Calculated properties

Ga$_2$Al$_3$P$_2$Bi$_3$ [R3m] by DFT (PBEsol) -> G$_{Hill}$ 25.87 GPa, modulus of elasticity (Hill average) 66.88 GPa, C11 91.07 GPa, C12 39.90 GPa, C13 28.73 GPa, C33 107.1 GPa
CaO3 [Aea2] by SevenNet-0+D3(BJ) (machine-learned potential) -> G$_{Hill}$ 25.90 GPa, modulus of elasticity (Hill average) 69.20 GPa, ν (Hill average) 0.336, longitudinal sound speed in the polycrystalline material 5.993 km/s, polycrystalline shear wave velocity 2.981 km/s, θ$_D$^el 428.6 K
ordered Al$_{0.25}$In$_{0.75}$N [P-43m] by DFT (PBEsol) -> G$_{Hill}$ 64.62 GPa, modulus of elasticity (Hill average) 169.5 GPa, maximum zone-centre vibrational frequency of the computational cell 631.8 cm-1, mixing energy relative to AlN and InN in the F-43m structure 32.84 meV/atom, ν (Hill average) 0.312, theoretical Vickers hardness (H$_v$, empirical model) 9.758 GPa
Na$_2$ZnGeSe$_4$ [Pc] by DFT (r2SCAN) -> G$_{Hill}$ 8.82 GPa, modulus of elasticity (Hill average) 23.16 GPa, maximum zone-centre vibrational frequency of the computational cell 293.4 cm-1, ν (Hill average) 0.313, longitudinal sound speed in the polycrystalline material 2.880 km/s, polycrystalline shear wave velocity 1.502 km/s
Zr$_3$C$_2$N [P-3m1] by MACE-MPA-0 (machine-learned potential) -> G$_{Hill}$ 182.7 GPa, modulus of elasticity (Hill average) 445.4 GPa, C11 508.4 GPa, C12 145.2 GPa, C13 145.9 GPa, C33 488.4 GPa
FeGa$_2$ [Fddd] by DFT (PBEsol) -> G$_{Hill}$ 79.31 GPa, modulus of elasticity (Hill average) 203.7 GPa, maximum zone-centre vibrational frequency of the computational cell 311.6 cm-1, ν (Hill average) 0.284, longitudinal sound speed in the polycrystalline material 5.564 km/s, polycrystalline shear wave velocity 3.055 km/s
Ti$_2$VSi$_3$ [Amm2] by PET-OMat-S (machine-learned potential) -> G$_{Hill}$ 72.19 GPa, modulus of elasticity (Hill average) 185.7 GPa, ν (Hill average) 0.286, longitudinal sound speed in the polycrystalline material 7.282 km/s, polycrystalline shear wave velocity 3.986 km/s, θ$_D$^el 548.2 K
NbNi2Al [P4/mmm] by SevenNet-0 (machine-learned potential) -> G$_{Hill}$ 49.41 GPa, modulus of elasticity (Hill average) 136.4 GPa, C11 228.0 GPa, C12 157.8 GPa, C13 172.5 GPa, C33 252.6 GPa